According to r2SCAN with spin–orbit coupling, C<sub>6</sub>H<sub>5</sub>CuN<sub>4</sub>O<sub>2</sub>S (#14) has a r2SCAN-calculated gap including spin-orbit effects of 1.02 eV.